| Compound | Case | Theory | Remark | Isotropic ²⁹Si hyperfine coupling a [MHz] | Axial ²⁹Si hyperfine coupling b (A∥ = a + 2b) [MHz] |
|---|---|---|---|---|---|
| 4H-carborundum | N-Be pair (NC–BeSi), 4H polytype, charge 0, spin 1/2, on the hexagonal site of C and the hexagonal site of Si, about Cs symmetry, nucleus: Si with 4 C at 1.86 to 1.89 Å, 1.86 Å from the atom with the most spin | DD-PBE0 on HSE06 geometries | the isotropic part lacks core polarization | 21.3 | 0.29 |
| c-elemental silicon | Sb-Pt pair (SbSi–PtSi), charge 0, spin 1/2, about Cs symmetry, nucleus: Si with 4 Si at 2.35 to 2.36 Å, 5.91 Å from the atom with the most spin, mean of 2 alike | r2SCAN on HSE06 geometries | the isotropic part lacks core polarization | -28.5 | -3.91 |
| beta-trisilicon tetranitride | Ir substitutional on Si (IrSi), charge -1, spin 1, about Cs symmetry, nucleus: Si with 4 N at 1.67 to 1.79 Å, 2.8 Å from the atom with the most spin | r2SCAN on HSE06 geometries | the ground state is unsure; the isotropic part lacks core polarization | 4.56 | -0.82 |